Simulation summary

rigid-ion Morse (force field) predicts that ZrO2 [P42/nmc] (-1% uniaxial strain along [001]) (remark: doubtful) has a total energy per atom referenced to zero strain of 2.225 meV/atom and an applied uniaxial stress (σ > 0 for tension) of -6.511 GPa.
GAM predicts that ScCd3AlO6 [R3m] (lattice fixed to that of ScZn3AlO6) has a calculated band gap of 1.44 eV.